{"compound": "orthorhombic FeCoB", "space_group": "Ima2, orthorhombic", "system": "biaxially strained by +1.5% in the (001) plane", "method": "GGA-PBE", "total magnetic moment per atom [μB/atom]": 0.98}
{"compound": "beta-Co", "method": "GGA-PBE", "total magnetic moment per atom [μB/atom]": 1.68, "experiment": "saturation moment per atom = 1.7 μB (fcc, approximate value)"}
{"compound": "orthorhombic SnFeGe", "space_group": "Ima2, orthorhombic", "system": "ferromagnetic (110) sheets with alternating magnetization", "method": "GGA-PBEsol", "total magnetic moment per atom [μB/atom]": 0.00}
{"compound": "tetragonal VTaO4", "space_group": "P-4m2, tetragonal", "method": "rev-vdW-DF2", "total magnetic moment per atom [μB/atom]": 0.33}